First-principles data

Task: estimate the r2SCAN result for MgTaPt2 (Pmm2).
Answer: DOS(EF) 0.55 per eV per atom